Simulation summary

Within DFT-LDA, Nb substituting for Zr in ZrRh3Zn2 (P-3m1) (1 in 6) (remark: doubtful: it includes the strain energy of another functional's geometry) is found to have a substitution energy E<sub>sub</sub> of 0.86 eV. Within PET-OMat-S (machine-learned potential), Fe-site Re in Heusler FeCo<sub>2</sub>Ge (Fm-3m) (1 in 8) is found to have a substitution energy E<sub>sub</sub> of 1.81 eV.